## GaAl$_{3}$N$_{4}$ (Pmn2$_{1}$), (010) surface
r²SCAN+rVV10 results
surface energy: 2.4 J/m2

## ArXe$_{35}$ (P$\bar{6}$m2), (30$\bar{3}$4) surface
r²SCAN+rVV10 results
surface energy: 0.1 J/m2

## Ru$_{3}$Rh (R$\bar{3}$m)
r2SCAN results
density: 12.43 g/cm³
energy above competing phases: 5 meV/atom
cohesive energy: 6.07 eV/atom
states at Fermi level: 0.88 per eV per atom

## ScZrRe$_{3}$Al (P6$_{3}$mc), (10$\bar{1}$3) surface
PBEsol results
surface energy: 2.7 J/m2

## KTe$_{4}$ (P2$_{1}$/c)
r²SCAN+rVV10 results
shear modulus: 8 GPa
Young's modulus: 20 GPa

## NiGaSb (R$\bar{3}$m), (0001) surface, no spin
r2SCAN results
surface energy: 0.3 J/m2

## NbGeSb (P4/nmm)
r2SCAN results
mean surface energy of the equilibrium shape: 1.26 J/m²
share of the equilibrium shape on its main form of face: 26 %
flatness of the equilibrium shape: 1.39
elongation of the equilibrium shape: 1
sphericity of the equilibrium shape: 0.93
formation energy of a 5 nm particle: -0.177 eV per atom

## NbMnCo$_{3}$Si (R3m)
r2SCAN results
volume: 12 Å³/atom

## Y$_{2}$GaVO$_{6}$ (P2$_{1}$/c)
r2SCAN results
net moment: 0.0 μB/atom

## lithium niobate-type ZnGeO$_{3}$
r2SCAN results
net moment: 0.0 μB/atom

## FeTeO$_{3}$ (Pnma)
r²SCAN+U results
bulk modulus: 77 GPa

## Ni$_{2}$InO$_{4}$ (Fd$\bar{3}$m)
r2SCAN results
volume: 11 Å³/atom

## Cr5Te6 (R-3)
r2SCAN results
mean surface energy of the equilibrium shape: 0.47 J/m²
share of the equilibrium shape on its main form of face: 32 %
flatness of the equilibrium shape: 1.09
elongation of the equilibrium shape: 1
sphericity of the equilibrium shape: 0.95
formation energy of a 5 nm particle: -0.352 eV per atom

## Si$_{4}$C$_{4}$F (P$\bar{3}$m1), (0001) surface
band alignment in G0W0 (on r²SCAN's bands) results
ionisation energy by G0W0 at the most stable face: 8.28 eV
electron affinity by G0W0: 6.04 eV

## AgZnAl (P-3m1), (10-12) surface
r2SCAN results
surface energy: 0.8 J/m2

## Mg$_{2}$TaN$_{3}$ (C2/c)
DD-r²SCANH with spin-orbit coupling results
calculated band gap: 1.8 eV